Calculations on C7Hf8Na2O2 (R-3m, no. 166) with r2SCAN+rVV10 yield a mean atomic volume of 13.3 Å³/atom. With DFT-r2SCAN, we obtain for AlB3SbTi3 (P-6m2, no. 187) a mean atomic volume of 13.8 Å³/atom.